First-principles data

crystal & space group & case & method & V/N [Å³/atom] \\
\hline
Hg3Zn3S5Se & P3m1 & -2% biaxial strain in the (0001) plane & MACE-MPA-0+D3(BJ) (machine-learned potential) & 22.5 \\
Ga3Al2InSb6 & Cm & - & GGA-PBEsol & 23.5 \\